DFT results

Crystal, Space group, System, experiment, Method, Remark, Result
tetragonal La₃Ti₂N₃O₄, "I4̄m2, no. 119", biaxially strained by -4.5% in the (001) plane, -, PBEsol, -, "hole mass (harmonic mean over directions) 0.757 m_e; energy relative to the unstrained cell 57.01 meV/atom; mean in-plane stress, positive in tension -15.85 GPa"
monoclinic TaVNb₂O₁₀, "Cm, no. 8", at a pressure of 2.5 GPa, -, rSCAN, "doubtful: the cells may differ in a second way, such as a distortion that only some of them made, so their differences needn't come from the stated change", hole mass (harmonic mean over directions) 2.209 m_e
cubic Sc₃AlN₄, "P4̄3m, no. 215", uniaxial [110] strain of +1.5%, -, r²SCAN, -, "hole mass (harmonic mean over directions) 1.964 m_e; energy relative to the unstrained cell 1.283 meV/atom; uniaxial stress, positive in tension 2.083 GPa"
Se3Cl2, P21/c, "+2.4% uniaxial strain along [100], other dimensions held", -, SCAN, doubtful, hole mass (harmonic mean over directions) 1.707 m_e
orthorhombic Ba₄HfZrTi₂O₁₂, "Amm2, no. 38", biaxially strained by -2% in the (100) plane, -, PBE, doubtful, hole mass (harmonic mean over directions) 1.299 m_e
Mg2Br3I, P-6m2, -, -, LDA, -, hole mass (harmonic mean over directions) 1.666 m_e
tetragonal Sr₂HfTiO₆, "I4/m, no. 87", "(001) biaxial strain, ε∥ = +3.6%, ε⊥ = 0", -, PBE, doubtful, hole mass (harmonic mean over directions) 1.669 m_e
monoclinic Sr₂WO₅, "C2/m, no. 12", -, -, PBE, doubtful, hole mass (harmonic mean over directions) 3.381 m_e
Ge5Si3, R3m, +0.75% uniaxial strain along [0001], -, GFN1-xTB (tight binding), doubtful: the gap is so narrow that the bands may be inverted, hole mass (harmonic mean over directions) 0.141 m_e
orthorhombic KLuTi₂O₆, "Amm2, no. 38", -, -, PBE, -, hole mass (harmonic mean over directions) 1.536 m_e
triclinic CHfSiO₆, "P1, no. 1", biaxially strained by +3% in the (100) plane, -, PBE, -, hole mass (harmonic mean over directions) 2.507 m_e
monoclinic AuNaTe₄, "P2/c, no. 13", -, -, PBEsol, doubtful: the gap is so narrow that the bands may be inverted, hole mass (harmonic mean over directions) 0.304 m_e
orthorhombic Ti₃GeO₈, "Cmmm, no. 65", biaxially strained by -1.2% in the (010) plane, -, GFN1-xTB (tight binding), -, "hole mass (harmonic mean over directions) 1.168 m_e; energy relative to the unstrained cell 3.586 meV/atom; mean in-plane stress, positive in tension -5.268 GPa"
monoclinic CdAl₄O₇, "C2/c, no. 15", -, -, r²SCAN, doubtful, hole mass (harmonic mean over directions) 1.649 m_e
orthorhombic Cu₃NbSe₂S₂, "Cmm2, no. 35", biaxially strained by +1% in the (001) plane, -, PBE, -, "hole mass (harmonic mean over directions) 0.714 m_e; energy relative to the unstrained cell 1.093 meV/atom; mean in-plane stress, positive in tension 0.900 GPa"
monoclinic SnSiO₄, "C2, no. 5", at a pressure of 1.5 GPa, -, PBE, doubtful, hole mass (harmonic mean over directions) 6.022 m_e
CdCl2-type NiCl2, R-3m, -3% biaxial strain in the (0001) plane, "unstrained NiCl2 (CdCl2 type, R-3m): ordered moment 2.11 μB (for Ni)", vdW-DF-C09, -, "hole mass (harmonic mean over directions) 1.118 m_e; largest spin moment on one atom 1.408 μB; energy relative to the unstrained cell 14.17 meV/atom; mean in-plane stress, positive in tension -4.177 GPa"
orthorhombic CsAgO, "Cmcm, no. 63", -, -, PBE+U+D3, -, hole mass (harmonic mean over directions) 1.124 m_e; shear modulus (Hill average) 5.09 GPa; Young's modulus (Hill average) 14.13 GPa; Poisson's ratio (Hill average) 0.389; longitudinal speed of sound in a polycrystal 2.459 km/s
InGaAl2P4, Cm, -3% biaxial strain in the (001) plane, -, PBEsol, -, "hole mass (harmonic mean over directions) 0.285 m_e; energy relative to the unstrained cell 17.85 meV/atom; mean in-plane stress, positive in tension -4.487 GPa"
BrF3, Cmc21, -, -, r2SCAN+D3(BJ), -, hole mass (harmonic mean over directions) 1.798 m_e
rhombohedral MgCaO₂, "R3̄m, no. 166", biaxially strained by +2% in the (112̄0) plane, -, WC, -, hole mass (harmonic mean over directions) 0.903 m_e
orthorhombic SnGeN₂, "Ima2, no. 46", -, -, PBE+D3, -, hole mass (harmonic mean over directions) 0.622 m_e
monoclinic Y₆ScGaN₈, "P2/m, no. 10", biaxially strained by +1.2% in the (001) plane, -, PBEsol, doubtful: the gap is so narrow that the bands may be inverted, hole mass (harmonic mean over directions) 0.371 m_e
α-Si3N4, P31c, -0.5% biaxial strain in the (0001) plane, -, GFN1-xTB (tight binding), -, hole mass (harmonic mean over directions) 2.416 m_e